Simulation summary

crystal	case	theory	remark	result
oxygen interstitial near the heterointerface of an amorphous Al2O3 film on amorphous SiO2	5.5 Å into the amorphous Al2O3 from interface 2, bonded to 1 O at charge +2, bonded to 2 Al at charge -2, Fermi level at the VBM of amorphous Al2O3, against O2 molecules	HSE06	one site in one model; the defect moves or rebonds away from this site; not converged with the cell's size; its depth differs with its charge; not checked against measurements	ΔE_f, charge state -2 5.00 eV
N adatom on the Al-terminated (100) surface of NiAl	-	rev-vdW-DF2	this method missed its lab check	formation energy w.r.t. NH3(g) + H2(g) -0.67 eV
adsorbed Al(Me-amd)(CH3) on RuAl(110) with Al/Ru termination	Me-amd: N,N'-dimethylacetamidinate	rev-vdW-DF2	this method missed its lab check	E_f (vs. Al(s), CH4(g), NH3(g), H2(g)) 1.95 eV
adsorbed CH2OH on Ru(0001) (cyclopentadienyl precoverage 1.9 nm⁻²)	1.59 nm² cell	optB88-vdW//rev-vdW-DF2	the same calculation in rev-vdW-DF2 missed its lab check on clean surfaces	E_form (ref. CH4(g), H2O(g), H2(g)) 0.97 eV
atomic H adsorbed on Si-terminated IrSi(011) (axes b < a < c) precovered with 7.6 Si per nm²	1.57 nm² cell	r2SCAN+rVV10//rev-vdW-DF2	the same calculation in rev-vdW-DF2 missed its lab check on clean surfaces	formation energy referenced to gas-phase H2 -0.66 eV; change in E_ads with respect to the pristine surface (positive = less strongly bound) -0.13 eV
SiH3SiH2 on Si-precovered Rh(211) (3.7 Si/nm²)	1.07 nm² cell	rev-vdW-DF2	this method missed its lab check on clean surfaces; a bond is so stretched that an adsorbate may be little more than its pieces; a pose with a barely broken bond is lower; an adsorbed state may be short-lived	formation energy w.r.t. SiH4(g) + H2(g) -2.50 eV
CH3CH2CH2 on Si-terminated Mo5Si3(110)	-	r2SCAN+rVV10//rev-vdW-DF2	the same calculation in rev-vdW-DF2 missed its lab check	formation energy w.r.t. CH4(g) + H2(g) 1.45 eV
As vacancy near the Al2O3/In-terminated InAs(001) interface	2.0 Å into the InAs from interface 1, the upper cation-terminated (001) face of InAs against Al2O3, at a site bonded to 4 In, Fermi level at the VBM of InAs, against grey As	r²SCAN	one site in one model; includes a wider rearrangement of the stack; not converged with the cell's size; not checked against measurements	ΔE_f, charge state -3 5.08 eV
CH3CH(CH2)NC(CH3)NCH(CH3)CH3 on Co/Si-terminated CoSi(100) in the presence of preadsorbed silicon (15.4 × 10¹⁴ atoms/cm²)	1.56 nm² cell	rev-vdW-DF2	this method missed its lab check on clean surfaces; the surface itself rearranges; the layer rearranges into a lower form than its reference; an adsorbed state may be short-lived; the layer is metastable	E_form (ref. CH4(g), NH3(g), H2(g)) 5.24 eV; change in E_ads with respect to the pristine surface (positive = less strongly bound) 0.31 eV
hydrogen adatom on the (211) face of iridium with a pre-existing C5H5 adlayer of 1.6 rings per nm²	1.82 nm² cell	r2SCAN+rVV10//rev-vdW-DF2	the same calculation in rev-vdW-DF2 missed its lab check on clean surfaces	formation energy referenced to gas-phase H2 -0.90 eV
SiHI2 adsorbed on Si-terminated MnP-structured RhSi(011) (b < a < c) precovered with 8.2 I nm⁻²	1.58 nm² cell	optB88-vdW//rev-vdW-DF2	the same calculation in rev-vdW-DF2 missed its lab check on clean surfaces; the layer rearranges into a higher form than its reference, and a lower one may exist	E_form (ref. HI(g), SiH4(g), H2(g)) -0.48 eV
Al(CH3)3Br adsorbed on the ZrAl3(110) surface, D0₂₃ structure, Al-terminated	-	rev-vdW-DF2	this method missed its lab check	E_f (vs. Al(s), HBr(g), CH4(g), H2(g)) -0.43 eV
H interstitial near the interfaces of a Hf0.5Zr0.5O2/SiO2/Si(001) gate stack	0.7 Å into the amorphous SiO2 from interface 2, the first interface of SiO2 with Hf0.5Zr0.5O2, bonded to 1 O at charge +1, bonded to 1 Hf + 1 Zr at charge -1, Fermi level at the VBM of Si, against H2 molecules	HISS	one site in one model; the H stays a proton, with its electrons on the stack's own atoms; not checked against measurements	ΔE_f, charge state 0 1.34 eV
HfCp(NH)Cl2 adsorbed on Hf/N-terminated HfN(100)	-	RPBE//rev-vdW-DF2	the same calculation in rev-vdW-DF2 missed its lab check	formation energy (reference states: Hf(s), CH4(g), HCl(g), NH3(g), H2(g)) 0.66 eV
an O vacancy near the interface of SiO2 on relaxed Si0.25Ge0.75(001)	0.4 Å into the Si0.25Ge0.75 from interface 2, at a site bonded to 2 Si, Fermi level at the VBM of Si0.25Ge0.75, against O2 molecules	HISS	one site in one model; not checked against measurements	ΔE_f, charge state 0 4.85 eV
V_O defect in amorphous Sn-Zn oxide, Sn/Zn = 1/1	mean over 13 sites with 2 Sn + 1 Zn around the O site, Fermi level at the conduction band minimum, against ½O2	HSE06	a learned potential made the glass; not checked against measurements; some of its traps are shallow in r2SCAN, and may ionise in a larger cell	ΔE_f (charge 0) 3.06 eV
SiCH3 adsorbed on the Pt (111) facet	-	r2SCAN+rVV10//rev-vdW-DF2	the same calculation in rev-vdW-DF2 missed its lab check	E_form (ref. CH4(g), SiH4(g), H2(g)) -2.59 eV
O vacancy near the interface of nitrided SiO2 on 4H-SiC(11-20)	2.0 Å into the amorphous SiO2 from interface 1, at a site bonded to 2 Si, Fermi level at the VBM of 4H-SiC, against O2 molecules	HSE06	one site in one model; not checked against measurements	ΔE_f, charge state +2 5.63 eV; ΔE_f, charge state +1 6.23 eV; ΔE_f, charge state 0 5.38 eV
As substituting for Al near the interface of Al2O3 with the cation-terminated In0.5Ga0.5As(001) surface	2.1 Å into the amorphous Al2O3 from interface 1, the upper cation-terminated (001) face of In0.5Ga0.5As against Al2O3, at a site bonded to 6 O, Fermi level at the VBM of In0.5Ga0.5As, against grey As and fcc Al	HISS	one site in one model; includes a wider rearrangement of the stack; not converged with the cell's size; a hybrid's energy for a metal is a doubtful reference; not checked against measurements	ΔE_f, charge state 0 5.99 eV
atomic H adsorbed on Ru/Si-terminated CsCl-type RuSi(110) precovered with 14.4 Si per nm²	0.97 nm² cell	rev-vdW-DF2	this method missed its lab check on clean surfaces; the surface itself rearranges	formation energy referenced to gas-phase H2 -0.24 eV; change in E_ads with respect to the pristine surface (positive = less strongly bound) -0.02 eV
near-interface Ge vacancy in Al2O3/Ge(001)	0.6 Å into the Ge from interface 1, the upper (001) face of Ge against Al2O3, at a site bonded to 2 Ge + 2 O, Fermi level at the VBM of Ge, against Ge	r²SCAN	one site in one model; includes a wider rearrangement of the stack; not converged with the cell's size; not checked against measurements	ΔE_f, charge state -2 1.68 eV
Ni(cyclo[C(CHCH3)CHCHCHCH]) adsorbed on Ni/Si-terminated NiSi(010) (axes b < a < c)	-	rev-vdW-DF2	this method missed its lab check; a bond is so stretched that an adsorbate may be little more than its pieces	ΔE_f (vs. Ni(s), CH4(g), H2(g)) 5.06 eV
Al(C2H5)3I adsorbed on η2-CuAl(001) terminated by Al and Cu (axes b < c < a)	-	rev-vdW-DF2	this method missed its lab check	E_f (vs. Al(s), CH4(g), HI(g), H2(g)) 1.35 eV
F_O in amorphous In-Ga-Zn-O (In:Ga:Zn = 2:1:1)	at an O site originally bonded to Ga at 1.86 Å, Ga at 1.88 Å, Zn at 2.10 Å, In at 2.14 Å, Fermi level at the conduction band minimum, against ½F2 and ½O2	HISS	a learned potential made the glass; not checked against measurements; one site in one model; includes a lasting rearrangement of the glass	ΔE_f (charge +1) 0.16 eV
near-interface V_In in a pseudomorphic In0.5Ga0.5As/InP(001) heterostructure	0.8 Å into the InP from interface 1, at a site bonded to 2 As + 2 P, Fermi level at the VBM of In0.5Ga0.5As, against tetragonal In	r²SCAN	one site in one model; a broken-symmetry spin state; not checked against measurements	ΔE_f, charge state -1 3.90 eV
interstitial H near the interface of orthorhombic HfO2(100) on amorphous SiO2	6.1 Å into the orthorhombic HfO2 from interface 2, bonded to 1 O at charge +1, bonded to 2 Hf at charge -1, Fermi level at the VBM of orthorhombic HfO2, against H2 molecules	HISS	one site in one model; its depth differs with its charge; not checked against measurements	ΔE_f, charge state +1 -3.43 eV
Si vacancy near the interface of pseudomorphic Ge on Si(001)	4.8 Å into the Si from interface 1, at a site bonded to 4 Si, Fermi level at the VBM of Ge, against Si	HSE06	one site in one model; not checked against measurements	ΔE_f, charge state 0 4.12 eV; ΔE_f, charge state -1 3.91 eV; ΔE_f, charge state -2 3.81 eV
cyclo[CH(SiI)CHCHCHCH]* on Mo/Si-terminated MoSi2 (110) (tetragonal phase)	-	RPBE//rev-vdW-DF2	the same calculation in rev-vdW-DF2 missed its lab check; some starts fell apart, so it may be short-lived	formation energy relative to HI(g), SiH4(g), CH4(g) and H2(g) 5.30 eV
interstitial O near the Al2O3/GaAs(001) interface, the GaAs being Ga-terminated	1.0 Å into the amorphous Al2O3 from interface 2, the lower cation-terminated (001) face of GaAs against Al2O3, bonded to 1 Al + 2 Ga at charge +2, bonded to 1 Al + 2 Ga at charge -2, Fermi level at the VBM of GaAs, against O2 molecules	HISS	one site in one model; the defect moves or rebonds away from this site; its depth differs with its charge; not checked against measurements	ΔE_f, charge state +2 -2.23 eV
CH3CHI adsorbed on Mo(110) precovered with 10.7 CO per nm²	1.12 nm² cell	r2SCAN+rVV10//rev-vdW-DF2	the same calculation in rev-vdW-DF2 missed its lab check on clean surfaces; the layer rearranges into a higher form than its reference, and a lower one may exist; an adsorbed state may be short-lived	E_form (ref. CH4(g), HI(g), H2(g)) 2.20 eV
an O vacancy near the interface of SiO2 on Ge(001)	0.7 Å into the amorphous SiO2 from interface 2, at a site bonded to 1 Ge + 1 Si, Fermi level at the VBM of Ge, against O2 molecules	HSE06	one site in one model; not checked against measurements	ΔE_f, charge state +2 5.99 eV; ΔE_f, charge state +1 5.69 eV; ΔE_f, charge state 0 4.03 eV
atomic H adsorbed on Si-terminated PtSi(011) (axes b < a < c) precovered with 6.3 I per nm²	1.58 nm² cell	rev-vdW-DF2	this method missed its lab check on clean surfaces; the surface itself rearranges	formation energy referenced to gas-phase H2 0.06 eV; change in E_ads with respect to the pristine surface (positive = less strongly bound) 0.70 eV